Formula, Symmetry, System, Method, "Calculated direct gap Eg,dir [eV]"
ordered Sn0.5Ge0.5O, #129, "+1.6% biaxial strain in the (001) plane, other dimensions held", LDA, 1.871